Computed values

formula & symmetry & system & theory & remark & surface energy per unit area [J/m2] \\
\hline
Cs2NiTe2 & Pnnm & (100) surface, no spin & r2SCAN+rVV10 & - & 0.2 \\
OsZrSb & F-43m & (111) surface & r²SCAN & - & 1.4 \\
BaCaSn6 & P4/mmm & (111) surface & r²SCAN & perhaps lowered by a distortion & 0.4 \\
Mg5Ga3 & I4/mcm & (101) surface & r²SCAN & - & 0.7 \\
CaSrNaGeN3 & C2/c & (312) surface & r²SCAN & - & 0.9 \\
elpasolite FeKCs2F6 & - & (210) surface & r²SCAN & - & 0.5 \\
In2SeS2 & I41md & (101) surface & r2SCAN+rVV10 & may be polar & 0.6 \\
Ga2CaO4 & P21/c & (100) surface & r²SCAN & - & 1.2 \\